crystal & symmetry & theory & remark & energy of formation [eV/atom] \\
\hline
stillwellite-type barium borophosphate & - & DFT-PBEsol & - & -2.74 \\
Hg$_{4}$S$_{2}$SeTe & I-42m & SCAN & doubtful: it includes the strain energy of another functional's geometry & -0.15 \\
RhMo$_{2}$Ta$_{3}$ & P4/mmm & DFT-r2SCAN & - & -0.31 \\
SnBa$_{2}$Te$_{3}$ & P-3m1 & PET-OMat-S (machine-learned potential) & - & -1.26 \\
Ag$_{2}$LiPSe$_{4}$ & I-4 & PET-MAD-S 1.6 (machine-learned potential) & - & -0.40 \\
MoSi$_{2}$C$_{3}$ & Cmc2$_{1}$ & TM & doubtful: it includes the strain energy of another functional's geometry & 0.15 \\
ZrSrN$_{2}$ & I-42d & PET-MAD-S 1.6 (machine-learned potential) & - & -1.51 \\
Co3Ni2AgSb6 & R-3 & DFT-PBEsol & - & -0.15 \\